DFT results

PBEsol gives the Au(Ni) defect (next to 3 Al and 9 Ni) in Al4 Ni3 in R3̄m, No. 166 (8.33% Au) a length of lattice vector a of 2.758 Å, a lattice constant c of 42.36 Å, a mean dopant-site bond length (CN = 12) of 2.667 Å and a relative change in volume per atom of 2.161 %.